Computed values

| crystal | symmetry | theory | remark | result |
|---|---|---|---|---|
| ErLuV2O8 | I-4 | PET-OMat-S (machine-learned potential) | - | shear modulus (Hill average) 60.12 GPa; Young's modulus (Hill average) 158.9 GPa; elastic constant C11 258.1 GPa; elastic constant C12 116.0 GPa; elastic constant C13 97.95 GPa; elastic constant C33 209.7 GPa |
| CsRbScInO4 | P2/m | SevenNet-0 (machine-learned potential) | - | shear modulus (Hill average) 40.68 GPa; Young's modulus (Hill average) 105.6 GPa; Poisson's ratio (Hill average) 0.298; longitudinal speed of sound in a polycrystal 5.044 km/s; transverse speed of sound in a polycrystal 2.705 km/s; elastic Debye temperature 353.2 K |
| TiSiC2 | Pmn21 | PET-MAD-S 1.6 (machine-learned potential) | - | shear modulus (Hill average) 90.88 GPa; Young's modulus (Hill average) 232.9 GPa; Poisson's ratio (Hill average) 0.281; longitudinal speed of sound in a polycrystal 9.159 km/s; transverse speed of sound in a polycrystal 5.053 km/s; elastic Debye temperature 739.3 K |
| BeMgGe2As4 | I-42m | PET-OMat-S (machine-learned potential) | - | shear modulus (Hill average) 32.78 GPa; Young's modulus (Hill average) 82.81 GPa; elastic constant C11 93.21 GPa; elastic constant C12 39.99 GPa; elastic constant C13 44.48 GPa; elastic constant C33 80.59 GPa |
| Ge3P4 | P-43m | PBEsol | - | shear modulus (Hill average) 43.41 GPa; Young's modulus (Hill average) 105.0 GPa; elastic constant C11 104.4 GPa; elastic constant C12 37.94 GPa; elastic constant C44 51.89 GPa; Poisson's ratio (Hill average) 0.209 |
| Sn3Ge11 | R3m | PET-OMAD-S (machine-learned potential) | - | shear modulus (Hill average) 29.38 GPa; Young's modulus (Hill average) 74.98 GPa; elastic constant C11 98.55 GPa; elastic constant C12 35.09 GPa; elastic constant C13 31.68 GPa; elastic constant C33 108.3 GPa |
| ilmenite-type MgSnO3 | R-3 | r2SCAN | - | shear modulus (Hill average) 85.88 GPa; Young's modulus (Hill average) 219.0 GPa; elastic constant C11 310.4 GPa; elastic constant C12 129.9 GPa; elastic constant C13 86.95 GPa; elastic constant C33 249.7 GPa |
| In3BAs3Sb | Pm | PET-MAD-S 1.6 (machine-learned potential) | - | shear modulus (Hill average) 25.19 GPa; Young's modulus (Hill average) 65.89 GPa; Poisson's ratio (Hill average) 0.308; Vickers hardness (empirical estimate) 3.804 GPa; longitudinal speed of sound in a polycrystal 3.999 km/s; transverse speed of sound in a polycrystal 2.108 km/s |
| AgIn3P2Te2 | P-4m2 | PBEsol | - | shear modulus (Hill average) 19.82 GPa; Young's modulus (Hill average) 53.01 GPa; elastic constant C11 84.93 GPa; elastic constant C12 31.81 GPa; elastic constant C13 45.39 GPa; elastic constant C33 73.82 GPa |
| Ti6PdIn | Pm-3 | r2SCAN | - | shear modulus (Hill average) 56.29 GPa; Young's modulus (Hill average) 147.4 GPa; elastic constant C11 221.6 GPa; elastic constant C12 82.62 GPa; elastic constant C44 48.88 GPa; Poisson's ratio (Hill average) 0.309 |
| MnHfF6 | R-3 | PBEsol | - | shear modulus (Hill average) 20.64 GPa; Young's modulus (Hill average) 45.47 GPa; elastic constant C11 43.69 GPa; elastic constant C12 -7.88 GPa; elastic constant C13 15.53 GPa; elastic constant C33 48.63 GPa |
| La5Ag | P4/mmm | PET-OMat-S (machine-learned potential) | - | shear modulus (Hill average) 15.20 GPa; Young's modulus (Hill average) 38.30 GPa; elastic constant C11 46.79 GPa; elastic constant C12 12.83 GPa; elastic constant C13 21.36 GPa; elastic constant C33 34.63 GPa |
| NaAuTe | P63mc | PET-MAD-S 1.6 (machine-learned potential) | doubtful | shear modulus (Hill average) 11.41 GPa; Young's modulus (Hill average) 30.86 GPa; elastic constant C11 93.38 GPa; elastic constant C12 62.07 GPa; elastic constant C13 11.28 GPa; elastic constant C33 31.19 GPa |
| CdI2Cl | C2 | PBEsol | - | shear modulus (Hill average) 2.32 GPa; Young's modulus (Hill average) 6.03 GPa; highest zone-centre vibration of the computed cell 236.3 cm⁻¹; Poisson's ratio (Hill average) 0.300; longitudinal speed of sound in a polycrystal 1.394 km/s; transverse speed of sound in a polycrystal 0.745 km/s |
| CsTlK2I4 | P2/m | SevenNet-l3i5 (machine-learned potential) | - | shear modulus (Hill average) 3.10 GPa; Young's modulus (Hill average) 8.40 GPa; Poisson's ratio (Hill average) 0.357; longitudinal speed of sound in a polycrystal 1.892 km/s; transverse speed of sound in a polycrystal 0.893 km/s; elastic Debye temperature 81.56 K |
| V3In | Cmmm | SevenNet-l3i5 (machine-learned potential) | doubtful: the cell is unstable against strain in DFT | shear modulus (Hill average) 30.90 GPa; Young's modulus (Hill average) 87.35 GPa; Poisson's ratio (Hill average) 0.413; longitudinal speed of sound in a polycrystal 5.412 km/s; transverse speed of sound in a polycrystal 2.079 km/s; elastic Debye temperature 281.3 K |